Simulation summary

Task: estimate the PET-OMat-S+D3(BJ) (machine-learned potential) result for Y₂Al₃B₃N₈ (No. 6).
Answer: atomic volume 10.2 Å³ per atom

Q: What does PBE give for HfPt₅ (No. 216)?
A: The atomic volume is 16.9 Å³ per atom.